Calculated properties

- gas-phase oxidative addition NbHCp2 + SiH4 → NbH2(SiH3)Cp2: ωB97M-V on a saddle from the learned potential OrbMol-v2 (remark: not checked against measurements; DFT didn't confirm this saddle) triplet TS1 electronic energy versus separated reactants, 2-step path 103.7 kJ/mol, triplet TS2 electronic energy versus separated reactants, 2-step path 123.6 kJ/mol